| Formula | System | Functional | Remark | Gallium-69 contact hyperfine constant [MHz] | Ga-69 dipolar hyperfine constant A_dip (A∥ = A_iso + 2A_dip) [MHz] |
|---|---|---|---|---|---|
| GaN | iron interstitial (Fe_i), charge +2, spin 2, about Cs symmetry, nucleus: Ga with 4 N at 1.89 to 2.06 Å and 1 Fe at 2.52 Å, 2.52 Å from the atom with the most spin, mean of 2 alike | r²SCAN on HSE06 geometries | the isotropic part lacks core polarization; in a test radical the isotropic part was over 25% off the all-electron value | -10.6 | 0.74 |